| Formula | System | Theory | Enthalpy of mixing from the two-dimensional end members HfSnSe4 and HfSnS4 of the same structure type [meV per atom] |
|---|---|---|---|
| Hf2Sn2Se5S3 | 2D sheet | DFT (PBE) | -4.478 |